DFT results

Compound; Space group; Case; Functional; Remark; Result
Si(001)-(2×1)-H surface; -; "reaction GaCl3(g) + H* → GaCl2* + HCl(g) (exchange with a surface group; the two bonds swap partners) at a surface Ge atom next to Ge, in-plane supercell area 2.36 nm²"; r²SCAN+rVV10; -; "R(Ga-Ge) in the transition-state geometry, new bond 2.54 Å; R(Cl-H) in the transition-state geometry, new bond 1.62 Å; transition-state interatomic distance of the Ge–H bond broken in the reaction 1.92 Å; transition-state interatomic distance of the Ga–Cl bond broken in the reaction 2.39 Å; ν_i(TS), lower bound 777 cm⁻¹"
ZnInGaO4; No. 160; Be_{In} center; r²SCAN with HSE06 band edges + a polaron self-interaction correction; "a charge may not be stable; this method missed its lab check on levels"; "zero-phonon line (ZPL) for electron capture at q = 0 2.13 eV; reorganisation energy λ for electron capture by a centre of charge 0 0.97 eV; average phonon energy for electron capture in charge state 0 52 meV; lower-bound Huang-Rhys factor for capture of an electron by the defect with charge 0 18.7; classical NMP barrier (e⁻ capture, initial charge state 0) 0.35 eV; FWHM at 300 K of the luminescence from electron capture by a centre of charge 0 0.60 eV"
the reaction cyclo[CCHCHCHCH]* → CHCHCHCHC* on Ni/Si-terminated NiSi(010) (axes b < a < c); -; -; optB88-vdW//rev-vdW-DF2; the same calculation in rev-vdW-DF2 missed its lab check; forward barrier E_a,fwd, referenced to the adsorbed reactant 1.49 eV
clean (100)-oriented TiN surface; -; "bis(ethylbenzene)molybdenum adsorbed on a full inhibitor layer of butanal (bound by butanal → C4H7O* + ½ H2; 5.6 per nm²), in-plane cell area 1.78 nm²"; optB88-vdW//r²SCAN+rVV10; "not checked against measurements; its electronic state is in doubt"; molecular adsorption energy (negative if bound) -0.94 eV
amorphous In-Ga-Zn oxide (In:Ga:Zn = 1:1:2); -; "Zn atom (bonded to 4 O; 1.75 Å from the defect) at an O vacancy (charge +2; the missing O was bonded to 1 In, 1 Ga and 2 Zn; nearest metals Zn at 1.7 Å, In at 2.3 Å, Ga at 2.5 Å, Zn at 3.1 Å and Zn at 3.3 Å)"; DFT-r2SCAN; "such values missed their lab check; a learned potential made the glass; includes a lasting rearrangement of the glass; the sign means little, as η is near 1"; "nuclear quadrupole coupling constant C_Q of ⁶⁷Zn -18.8 MHz; η (EFG) 0.98"
isolated slab with 3 metal-atom layers built from bulk antipolar Pbca HfO2 in the (011) orientation; -; clean slab, indexed to a 10.0 × 5.2 × 5.0 Å bulk cell; one-shot HSE06 on r²SCAN+rVV10 orbitals and geometries; "not checked against measurements; the film left that phase as it relaxed, and what it became depends on the search; the k-mesh can miss a band edge"; "E_vac − E_VBM averaged over both surfaces 7.91 eV; average electron affinity (EA) of the top and bottom surfaces 2.43 eV; theoretical bandgap (counting any surface states) 5.48 eV"
SF4 adsorbate on a bare germanium (100) substrate, p(2×2) buckled-dimer surface; -; intact molecule, surface coverage 0.78 nm^-2; ωB97M-V//r²SCAN+rVV10; "the same calculation in r2SCAN+rVV10 missed its lab check; at best metastable, as a reacted form is lower in r2SCAN+rVV10"; electronic adsorption energy ΔE_ads, exothermic negative -0.31 eV
bare α-Al2O3(0001); -; "O atom (in C5HF6O2; bonded to C, and to Al of the surface; one of 2 alike) of reacted hexafluoroacetylacetone (enol) (split into C5HF6O2 (on Al) and H (on O)), coverage 0.73 per nm²"; PBEsol ΔSCF on r²SCAN+rVV10 geometries; "its lab check passed, but had no case like this; other products may be lower; less sure, as electrons probably drifted into a level that the hole pulls down"; "O 1s core-electron binding energy (CEBE) from the adsorbate-free substrate's vacuum level on a scale anchored to one measured line 538.46 eV; O 1s core-level shift with respect to the substrate line 3.00 eV"
amorphous indium gallium zinc oxide with an atomic ratio of In:Ga:Zn = 1:3:6; -; "Zn atom (bonded to 4 O; 2.40 Å from the defect) at interstitial H (charge -1; as a hydroxyl; nearest metals Ga at 2.3 Å, Zn at 2.4 Å, Zn at 2.7 Å, Zn at 2.8 Å and In at 3.0 Å)"; LAK on r²SCAN geometries; "such values missed their lab check; a learned potential made the glass; metals trap two of the electrons, and in HSE06 such forms are almost never as stable as charge +1"; nuclear quadrupole coupling constant C_Q of ⁶⁷Zn -29.4 MHz
tetragonal KNbO3 with a 180° domain wall parallel to (100); -; -2% in-plane biaxial strain, polar axis out of plane; HSE06 on r²SCAN+rVV10 geometries; "not checked against measurements; the path didn't fully converge; may not be converged with the cell's length"; DW migration barrier (whole wall, one step) 210.8 mJ/m²
amorphous indium gallium zinc oxide with an atomic ratio of In:Ga:Zn = 2:2:1; -; O atom (bonded to 1 Ga and 2 Zn at 1.86 to 2.02 Å), pristine structure from quench run 4; r²SCAN with semicore states; "such values missed their lab check; a learned potential made the glass"; ¹⁷O quadrupole coupling C_Q (eQV_zz/h) 4.06 MHz
gas-phase reaction GeMe4 + H2S → GeMe3(SH) + CH4; -; -; PBE0-D3(BJ); "not checked against measurements; the barrier from the reactants' complex may be much higher"; "one-step enthalpic barrier at 298 K, measured from the isolated reactants 187.7 kJ/mol; single-step activation entropy from isolated reactants at T = 298 K, p = 1 bar -133 J/(mol K)"
silicon-rich amorphous SiN:H network in which H makes up 13% of the atoms (Si52N56H16 cell); -; reaction Si-Si + HF → Si-F + H-Si of one molecule with one Si-Si bond, at one 2.56 Å bond picked for a low transition state, with the attacked Si bonded to 1 H, 2 N and 1 Si, and the leaving Si to 1 N and 3 Si at angles of 89°, 118° and 126° to the bond; r²SCAN+rVV10; "barely checked against measurements; the glass is a bond-switching model; other bonds change too; probably about 0.2 eV too low, to judge by coupled cluster on molecules; the highest of 4 saddles; a higher saddle may lie on the way"; "saddle-point energy (isolated molecule + pristine glass taken as zero) 0.22 eV; ΔE‡ relative to the molecule's lowest minimum beside the bond 0.95 eV"
gas-phase dissociative electron attachment e⁻ + SiMe2(CF3) → SiMe2⁻ + CF3; -; -; PBE0-D3(BJ)//ωB97X-D3(BJ); not checked against measurements; 0 K thermochemical threshold energy 2.19 eV
ScCu4Sn; F-43m; r2SCAN structure; r²SCAN + spin-orbit coupling; the lattice has imaginary phonons at 295 K in one or more functionals; ρ₀λ figure of merit in the constant-mean-free-path approximation 12.5 ×10⁻¹⁶ Ω m²
α-quartz SiO2(0001) after exchange of 1.4 O/nm² for Cl at a Cl:O ratio of 2:1, starting from the bare siloxane termination; -; 1.44 nm² slab cell; HSE06//r²SCAN+rVV10; a rebuilt layer, which a real surface needn't reach; change in vacuum level on surface modification, aligned to the potential in the slab interior 0.05 eV
dissociative electron capture by gaseous P(O)H2 to give PH2 + O⁻; -; -; r²SCAN-D4//ωB97X-D3(BJ); not checked against measurements; 0 K thermochemical threshold energy 3.27 eV
polar orthorhombic (Pca21) ZrO2 with N on 1.56% of the anion sites and F on 1.56% of the anion sites; -; relaxed lattice, Zr32O62NF simulation cell; DFT-PBEsol; not checked against measurements; theoretical bandgap (counting any defect levels) 3.68 eV
clean Si(001)-2×1; -; band of the Si-H stretch of SiH bonded to Ge and two Si (one mode per cell) at the reacting site after the step SiH3CH3(g) → SiH2CH3* + H* (at the two atoms of one dimer (bare Si and bare Ge)), 2.4 nm² cell; DFT-PBEsol; "not checked against measurements; the product may have lower forms; rough, from few k-points"; sum of the two in-plane components of the infrared intensity per cell 12 km/mol
gaseous ZrCpF; -; name: (cyclopentadienyl)fluorozirconium; B2GP-PLYP-D3(BJ)//ωB97X-D3(BJ); "not checked against measurements; a ground state's spin is unsure"; "adiabatic electron affinity EA_ad 0.48 eV; vertical photodetachment energy of the anion 0.51 eV"
O in place of one Al atom 4.4 Å below the Al/Ir-terminated IrAl(110) surface; -; O relaxes off the site; RPBE on rescaled rev-vdW-DF2 geometries; "the same calculation in rev-vdW-DF2 missed its lab check on pure metals; a whole plane shifted sideways, so it may depend on the slab's size"; E_f(O_Al) referenced to H2O(g) − H2(g) and solid Al 6.00 eV
surface step AlI2* + CuCl* → AlClI2* + Cu* on the aluminum-terminated (001) face of θ-CuAl2; -; -; harmonic transition-state theory on r²SCAN+rVV10//rev-vdW-DF2; "the same calculation in rev-vdW-DF2 missed its lab check on barriers; the surface itself rearranges"; log10 k_b (s⁻¹ per site, unit coverages) at 300 °C 9.9
the reaction SiH3F* → SiH3* + F* on Co/Si-terminated CoSi(100); -; -; rev-vdW-DF2; "the saddle has no imaginary mode on a rigid slab; it probably has a faster way to split"; "F-Si bond length in the transition state (breaking bond) 2.12 Å; net QTAIM charge on the adsorbate in the transition state -0.52 e; zero-point energy contribution to the forward activation barrier -0.02 eV"
zinc-blende ZnS; -; As_{S} center; DFT-HSE06; "the host's gap may be too narrow; not checked against measurements"; "(0/+1) charge transition level above the VBM 0.48 eV; (0/+1) charge transition level below the CBM 2.90 eV; (−1/0) charge transition level above the VBM 1.10 eV; (−1/0) charge transition level below the CBM 2.27 eV"
CH3CHC(ads) → CH2CHC(ads) + H(ads) on the Co(0001) surface; -; -; r²SCAN+rVV10//rev-vdW-DF2; the same calculation in rev-vdW-DF2 missed its lab check; forward barrier E_a,fwd, referenced to the adsorbed reactant 0.99 eV
interstitial H2 in an amorphous In–Ga–Zn oxide with atomic ratio In:Ga:Zn = 2:1:1; -; electron chemical potential at the CBM, H2 gas reservoir; HISS; "a learned potential made the glass; not checked against measurements"; site-to-site scatter (one standard deviation) of formation energies beside voids, with H2 remaining whole in charge state 0 0.15 eV
gas-phase reaction Ni(Me-amd)2 + H2O → Ni(OH)(Me-amd) + HMe-amd; -; Me-amd: N,N'-dimethylacetamidinato; ωB97M-V//PBE0-D3(BJ); "not checked against measurements; the saddle lies below the separated products; spin-contaminated; the products need a change of spin; the barrier from the reactants' complex may be much higher"; "one-step enthalpic barrier at 298 K, measured from the isolated reactants 24.0 kJ/mol; apparent Gibbs free energy barrier of the single step at 298 K and 1 bar, relative to infinitely separated reactants 67 kJ/mol; apparent Gibbs free energy barrier of the single step at 500 K and 1 bar, relative to infinitely separated reactants 96 kJ/mol; apparent Gibbs free energy barrier of the single step at 700 K and 1 bar, relative to infinitely separated reactants 124 kJ/mol"
Heusler ScPd2In; Fm-3m; r2SCAN structure; r²SCAN + spin-orbit coupling; the lattice has imaginary phonons at 295 K in one or more functionals; ρ₀λ figure of merit in the constant-mean-free-path approximation 10.0 ×10⁻¹⁶ Ω m²
unsupported (111) nanosheet comprising 5 cationic layers of orthorhombic Pca21-Hf0.5Zr0.5O2; -; c as the polar axis, Hf and Zr alternating plane by plane, 1 O removed from each face of the 45 Å² slab cell with 2 Cl added for each one; LDA on r²SCAN+rVV10 geometries; "not checked against measurements; includes the effect of the field from its faces' net charge; it may have no barrier to the lower form; only metastable"; "slab excess energy over the bulk crystal and isolated HCl and H2O at 0 K, divided by the combined area of both faces 0.886 J m-2; total energy referenced to the monoclinic (P21/c) bulk crystal and isolated HCl and H2O at T = 0 K 294.3 meV per cation; E_sub per substitution of 2 Cl for one O on the pristine slab, using HCl and producing H2O (negative when energetically favoured) -1.995 eV"
a-Ga2O3; -; "O atom (bonded to 3 Ga; 3.54 Å from the defect) at an O vacancy (charge +2; the missing O was bonded to 3 Ga; nearest metals Ga at 2.0 Å, Ga at 2.1 Å, Ga at 2.7 Å, Ga at 3.0 Å and Ga at 3.0 Å)"; DFT-r2SCAN; "such values missed their lab check; a learned potential made the glass"; "¹⁷O quadrupole coupling C_Q (eQV_zz/h) 5.94 MHz; η (EFG) 0.48"
sublimation 1/2 In2(C6H12NO)2(Me)4(s) → InC8H18NO(g) (C6H12NO has SMILES CC([O-])=NC(C)(C)C); -; molecular crystal, space group P-1, hypothetical packing copied from the Al analogue; rev-vdW-DF2; "this method missed its lab check on differences between like compounds; probably too high, as the crystal has no thermal expansion or disorder"; S_gas − S_solid at 298 K and 1 bar 219 J/(mol K)
Al0.67Sc0.33N:As (wurtzite, 2.08% of anion sites substituted); -; cell and ions relaxed to zero stress, single Al32Sc16N47As SQS cell; DFT-HSE06; the same calculation in r2SCAN+rVV10 missed its lab check; electromechanical coupling factor kt² 18.6 %